Calculated properties

Al(C2H5)2F* → Al(C2H5)2* + F* on the Al-terminated Ni2Al3(10-11) surface | harmonic transition-state theory on rev-vdW-DF2 (remark: this method missed its lab check on barriers) | log10(k_f/s⁻¹) at 200 °C: 6.6 | log10(k_f/s⁻¹) at 300 °C: 7.6 | log10(k_f/s⁻¹) at 400 °C: 8.4 | log10 of the reverse rate constant in s⁻¹ at 300 °C, per site at unit coverages: 8.5 | log10 of the reactive sticking coefficient at 300 °C: 0.0
a shorted capacitor of polar (Pca21) Hf0.5Zr0.5O2 (001) between Si-ended CoSi2(001) electrodes, 8 cation planes thick, ordered alloy, fluorite-type CoSi2 strained to fit the film, abrupt single-domain model, polarization counted from cubic fluorite, with 1/2 N added for each outermost cation at its top interface, polarized away from the top interface | r²SCAN+rVV10 (remark: not checked against measurements; the electrode is strained by up to 5.1%) | change in electron barrier height at the top interface relative to the stoichiometric interface: -0.36 eV
wurtzite gallium nitride, O replacing N paired with Li replacing Ga, charge 0, spin 1/2, about Cs symmetry, nucleus: Ga with 4 N at 1.92 to 1.96 Å, 1.94 Å from the atom with the most spin, mean of 2 alike | DD-PBE0 on HSE06 geometries (remark: the isotropic part lacks core polarization) | isotropic hyperfine parameter a(⁶⁹Ga): -88.7 MHz | Ga-69 dipolar hyperfine constant A_dip (A∥ = A_iso + 2A_dip): 0.82 MHz
a-InGaZnO4 surface at a coverage of 6.9 OH/nm², gain peak (mostly the Si-H stretch of SiH2 bonded to two O; the lower in wavenumber of 2 such) in the infrared difference spectrum (after less before, reacting groups only, field normal to the surface, 20 cm-1 line width) of the step O-H* + O-SiH3* → (O)2SiH2* + H2 (earlier: SiH3(NiPr2) binds at O-H and loses NiPr2 as HNiPr2), cell area 1.2 nm² | r²SCAN+rVV10 (remark: such values missed their lab check in r2SCAN+rVV10; one small patch, and a learned potential made the glass; the product may have lower forms) | harmonic vibrational wavenumber ν̃: 2111 1/cm
Ru2Al3 [I4/mmm], Ti on Al's site, the lowest of the inequivalent sites, rich limits set by the pure elements or spontaneous vacancies, ignoring other compounds | optB86b-vdW on r²SCAN geometries (remark: not checked against measurements) | Ti impurity formation energy in the Ru-rich limit, referenced to bulk Ti: -1.58 eV | Ti impurity formation energy in the Al-rich limit, referenced to bulk Ti: -0.46 eV
Rh interstitial in a-GeSe, Fermi level at the middle of the band gap | r²SCAN+rVV10 on r²SCAN geometries (remark: not checked against measurements; a learned potential made the glass) | ground-state charge state: 0.00 e
β-ZrF4(100) with one additional formula unit of ZrF4, ligand transfer F* + TiCl4 → Cl* + TiFCl3, which hands Cl to the added Zr atom (originally bonded to 6 F; already with 2 Cl in place of as many F), 1.54 nm² surface cell | HSE06-D3(BJ)//r²SCAN+rVV10 (remark: r2SCAN+rVV10 missed its lab check on barriers; no saddle was found; other bonds change too) | intrinsic activation energy (relative to the adsorbed reactant): 0.97 eV | effective activation energy E_a,eff (largest uphill climb from any state to a later one, desorption included): 0.97 eV
hydroxylated anatase TiO2(001) at a terminal OH coverage of 4.7 nm⁻², surface Ti atom (bonded to 5 O, and to S of the adsorbate; 1.6 Å below the adsorbate-free surface's top heavy atom) beside intact adsorbed MeSH, adsorbate coverage of 0.78 per nm² | r²SCAN+rVV10 (remark: the real surface's full reconstruction is left out) | smallest bond length d(Ti–O): 1.82 angstrom | largest bonded Ti–O distance: 1.98 angstrom | bond length between surface Ti and adsorbate S: 2.71 angstrom
amorphous Ga-Zn-O with Ga:Zn = 1:5, Ga atom (with a share of the trapped electrons; neighbours O at 1.88, 1.90 and 1.91 Å; nearest metal Ga at 2.55 Å; 1.47 Å from the defect) at an O vacancy (charge 0; the missing O was bonded to 2 Ga and 1 Zn; nearest metals Ga at 1.5 Å, Ga at 1.5 Å, Zn at 2.1 Å, Zn at 3.0 Å and Zn at 3.4 Å) | r2SCAN (remark: not checked against measurements; a learned potential made the glass; with the core hole its sign may differ) | initial-state Ga 1s binding energy relative to the average for gallium in the defect-free film: 0.45 eV | initial-state Ga 1s core-level binding energy shift relative to the same atom in the defect-free structure: 0.28 eV
Fe_4 on OH-covered monoclinic HfO2(-111) (terminal OH: 2.3 nm⁻², bridging OH: 2.3 nm⁻²), lowest-energy geometry found, no chemical reaction with the support | r²SCAN+rVV10 (remark: this method missed its lab check; may include a change of the surface itself; rests on an intact structure that is metastable against reacting with the surface) | E_detach (one atom to an isolated adatom): 0.99 eV
Pd2Al3 [P-3m1], cleavage on the (10-10) plane, D513 structure, cut between atomic planes 1.22 Å apart, with Al outermost on one side and Pd and Al on the other | r2SCAN | areal density of broken bonds: 46.0 per nm² | longitudinal elastic constant normal to the plane: 238 GPa
cubic indium oxide, interstitial H paired with C replacing O, total magnetic moment 1 μB for q = 0 and 0 μB for q = -1 | r²SCAN + one-dimensional multiphonon theory with HSE06 coupling (remark: one charge is never the lowest (negative U); the carrier changes its orbital on the way; such values missed their lab check badly, and real capture can be far faster) | electron trapping cross-section at 300 K, direct multiphonon mechanism, trap charge 0 before capture: 2.2e-18 cm²